We ran r2SCAN on Nb4VZn (Amm2) and found that its average distance between Nb and its 8 nearest neighbours is 2.791 Å.